DFT results

RaAs2O6(10-11) surface (P-31m), 7.0 Å film by HISS -> valence band maximum below the vacuum level 7.7 eV